DFT results

orthorhombic Br3 Sm1 (Cmcm) by r2SCAN+rVV10 -> ΔEf -2.17 eV/atom [observed: formation enthalpy = -857 kJ/mol]